First-principles data

At the r²SCAN level, Sc5Bi4Se [I4/mmm] shows a calculated band gap of 0.0 eV.
At the r²SCAN level, HfTi5C5 [C2/m] shows a bulk modulus B_0 of 220 GPa.
At the r²SCAN+rVV10 level, half-Heusler ScPdSb shows a modulus of rigidity of 52 GPa and a Young's modulus E of 135 GPa.
When ZnSiAs2 (I-42d) is measured, the density is 4.69 g/cm³ (298 K, pycnometry). According to r²SCAN+rVV10, chalcopyrite ZnSiAs2 has a theoretical density of 4.75 g/cc, a signed distance to the hull of all other phases (positive above) of -111 meV/atom and a cohesive energy per atom of 3.42 eV atom⁻¹.
At the HSE06+D3 level, GeSeS [P21/c] shows a heat of formation of -0.3 eV atom⁻¹.
At the PBEsol+DMFT at 600 K with a fixed double counting level, corundum-type Ti2O3 [R-3c] shows a magnetic-ion character at the poorer band edge in DMFT, set to 0 if gapless or if a wide band determines the gap of 0.00 %.
At the r²SCAN level, the (112) surface of TaMn2Pt9 [P4/mmm] shows an E_surf of 1.9 J m-2.
According to r²SCAN+rVV10, chalcopyrite CdGeAs2(110) has an ionisation energy of 5.2 eV.
According to r²SCAN, ordered Ta0.5Nb0.5C(10-14) [R-3m] has an E_vac − E_F of 3.6 eV.
At the r²SCAN level, RhB [P-6m2] shows a theoretical density of 9.10 g/cc, a signed distance to the hull of all other phases (positive above) of 153 meV/atom, a cohesive energy per atom of 6.10 eV atom⁻¹ and a DOS at the Fermi level of 0.35 per eV per atom.
At the r²SCAN level, Rb2LiAlF6(111) [Fm-3m] shows an ionisation energy of 6.9 eV.
At the AFQMC on cohesion (with the RPA's size correction) level, BaCd2P2 [P-3m1] shows a cohesive energy from auxiliary-field quantum Monte Carlo of 2.952 eV atom⁻¹ and a proportion of the cohesion energy arising from correlation effects of 50 %.